hybrid DFT (HSE06) run on Cs1 F1 O3 S1 in #14 finished: high-frequency dielectric constant = 2.14, refractive index = 1.46, double refraction = 0.024, reflectance in the transparent region below the gap = 0.035, high-frequency polarizability α∞ = 7.40 Å³ per formula unit; vs observed: Cs1 F1 O3 S1 (phase not stated): refractive index = 1.4645 (at 589 nm, along c)
r²SCAN+U and HSE06 run on Ba1 Cr2 O14 P4 in #2 finished: high-frequency dielectric constant = 2.81, ε_ion = 3.86, refractive index = 1.68, double refraction = 0.033, reflectance in the transparent region below the gap = 0.064, high-frequency polarizability α∞ = 24.9 Å³ per formula unit
r²SCAN+U and HSE06 run on 2H-BaMnO3 in #194 finished: high-frequency dielectric constant = 4.54, refractive index = 2.13, double refraction = 0.494, reflectance in the transparent region below the gap = 0.131, high-frequency polarizability α∞ = 8.85 Å³ per formula unit, frequency of the highest polar LO mode = 690 1/cm
hybrid DFT (HSE06) run on B2 Ba2 Fe1 O6 in #2 finished: high-frequency dielectric constant = 3.34, refractive index = 1.83, double refraction = 0.110, reflectance in the transparent region below the gap = 0.086, high-frequency polarizability α∞ = 14.8 Å³ per formula unit
hybrid DFT (HSE06) run on HgCdS2 in I-42d finished: high-frequency dielectric constant = 6.32, refractive index = 2.51, double refraction = 0.010, reflectance in the transparent region below the gap = 0.186, high-frequency polarizability α∞ = 15.5 Å³ per formula unit
DFT (r2SCAN) run on Ga1 O9 P3 in #9 finished: high-frequency dielectric constant = 2.62, ε_ion = 3.32, refractive index = 1.62, double refraction = 0.016, reflectance in the transparent region below the gap = 0.056, high-frequency polarizability α∞ = 13.0 Å³ per formula unit
DFT (r2SCAN) run on Cd2ZnS3 in Imm2 finished: high-frequency dielectric constant = 5.51, ε_ion = 3.54, refractive index = 2.35, double refraction = 0.015, reflectance in the transparent region below the gap = 0.162, high-frequency polarizability α∞ = 20.0 Å³ per formula unit
hybrid DFT (HSE06) run on CsFeF3 in C2/c finished: high-frequency dielectric constant = 2.45, refractive index = 1.57, double refraction = 0.007, reflectance in the transparent region below the gap = 0.049, high-frequency polarizability α∞ = 6.36 Å³ per formula unit
hybrid DFT (HSE06) run on ScIn(BO3)2 in R-3 finished: high-frequency dielectric constant = 3.36, refractive index = 1.83, double refraction = 0.092, reflectance in the transparent region below the gap = 0.087, high-frequency polarizability α∞ = 10.8 Å³ per formula unit
r²SCAN and HSE06 run on berthierite (FeSb2S4) finished: high-frequency dielectric constant = 9.58, ε_ion = 20.3, refractive index = 3.09, double refraction = 0.570, reflectance in the transparent region below the gap = 0.262, high-frequency polarizability α∞ = 27.7 Å³ per formula unit
hybrid DFT (HSE06) run on Ga2 Ge1 Se4 in #66 finished: high-frequency dielectric constant = 10.2, refractive index = 3.20, double refraction = 0.118, reflectance in the transparent region below the gap = 0.275, high-frequency polarizability α∞ = 30.5 Å³ per formula unit
DFT (r2SCAN) run on Ba1 C1 Cl1 N1 S1 in #11 finished: high-frequency dielectric constant = 3.22, ε_ion = 3.87, refractive index = 1.79, double refraction = 0.301, reflectance in the transparent region below the gap = 0.081, high-frequency polarizability α∞ = 12.0 Å³ per formula unit